First-principles data

## Zr₂Sn (space group P4/nmm, #129), cell parameters taken from Zr₂Ge
LDA results
DOS near E_F (about ±0.2 eV): 0.619 states/eV per atom

## Mn6O (space group P-31m)
r2SCAN+SOC results
DOS near E_F (about ±0.2 eV): 1.031 states/eV per atom